[r2SCAN+rVV10] bare AlN(10-10), surface N atom (bonded to 4 Al; 0.1 Å below the adsorbate-free surface's top heavy atom) beside intact adsorbed W(CO)6, coverage 1.08 per nm² (remark: at best metastable, as a reacted form is lower; a bond of the surface opens): shortest bond length N-Al = 1.87 Å, longest bond length N-Al = 1.98 Å